Computed values

m-ZrO2, Tc substituting for Zr, charge -1, spin 1, about C1 symmetry, nucleus: Tc with 6 O at 2.00 to 2.22 Å, part of the defect and with the most spin
functional: HSE06
remark: transition-metal guests' couplings missed their lab check; the orbital term is left out, and may be large
⁹⁹Tc Fermi contact coupling: -350 MHz
technetium-99 anisotropic hyperfine coupling b (A∥ = a + 2b): 76.5 MHz